## YLuO3 (space group P3m1), -3% biaxial strain in the (0001) plane, other dimensions held
r²SCAN results
remark: doubtful
strain energy per atom: 35.76 meV/atom

## orthorhombic Ni3Fe3O8 (space group Imm2), uniaxially strained by +1.6% along [001], zero transverse strain
MACE-MPA-0 (machine-learned potential) results
strain energy per atom: 1.962 meV/atom
longitudinal stress in uniaxial tension (+) or compression (−): 3.594 GPa